[DD-PBE0 on HSE06 geometries] zinc-blende SiGe (space group F-43m), Nb on Si's site, an ordered alloy, charge 0, spin 1/2, about D2d symmetry, nucleus: Nb with 4 Ge at 2.54 Å, part of the defect and with the most spin (remark: transition-metal guests' couplings missed their lab check; much of the isotropic part may be the PAW potential's error; the PAW potential put a test molecule's isotropic part far off; the orbital term is left out, and may be large): isotropic part of the ⁹³Nb hyperfine tensor = -12.9 MHz
[PBEsol on HSE06 geometries] monoclinic ZrO2 (space group P21/c), N on O's site next to Nb on Zr's site, charge +1, spin 1/2, on the O site with 3 Zr at a mean 2.09 Å, about C1 symmetry, nucleus: Nb with 6 O at 1.91 to 2.23 Å and 1 N at 2.02 Å, part of the defect, 2.02 Å from the atom with the most spin (remark: transition-metal guests' couplings missed their lab check; this charge is never the stable one): isotropic part of the ⁹³Nb hyperfine tensor = -39.1 MHz, anisotropic hyperfine constant b of ⁹³Nb (A∥ = a + 2b) = -2.20 MHz